{"compound": "zinc-blende GaSb", "space_group": "F-43m", "system": "Be on Ga's site next to interstitial H, charge 0, C3v symmetry, atom: the defect's H, with 1 Be and 1 Sb as neighbours", "method": "DFT (r2SCAN)", "Be–H–Sb bond angle [degrees]": 180}